DFT results

| crystal | symmetry | system | method | result |
|---|---|---|---|---|
| Nb₄B₂SnS | P-6m2, hexagonal | neutral sulfur vacancy (V_{S}), cell size N_atoms = 32 | r²SCAN+D3(BJ) | DOS near E_F (about ±0.4 eV) 0.432 states/eV per atom |
| TiNi₃Si₄ | Pm, monoclinic | neutral silicon vacancy (V_{Si}) (site 3 of 4), cell size N_atoms = 32 | PBEsol | DOS near E_F (about ±0.4 eV) 0.584 states/eV per atom |
| HfRhGe | P31m | - | rVV10 | DOS near E_F (about ±0.4 eV) 0.586 states/eV per atom |
| MnFe5CoGe | Pm | - | HISS | DOS near E_F (about ±0.4 eV) 0.254 states/eV per atom; spin polarization P close to the Fermi level -21.05 %; largest local spin magnetic moment μ_spin 3.952 Bohr magnetons |
| ScPt₂Zn₃ | P6/mmm, hexagonal | neutral scandium vacancy (V_{Sc}), cell size N_atoms = 36 | PBEsol | DOS near E_F (about ±0.4 eV) 0.477 states/eV per atom |
| Hf₃Ta₂NbC₆ | P3m1, trigonal | scandium substitutional on hafnium (Sc_{Hf}) (site 2 of 3), 1 of 9 replaced | HSE06 | DOS near E_F (about ±0.4 eV) 0.200 states/eV per atom |
| Ta₇Nb₅ | Cmmm, orthorhombic | titanium substitutional on niobium (Ti_{Nb}) (site 3 of 3), 1 of 10 replaced | PBEsol | DOS near E_F (about ±0.4 eV) 1.376 states/eV per atom |
| MnWN₂ | P6₃/mmc, hexagonal | - | rVV10 | DOS near E_F (about ±0.4 eV) 0.450 states/eV per atom; spin polarization P close to the Fermi level -5.09 %; largest local spin magnetic moment μ_spin 2.276 Bohr magnetons |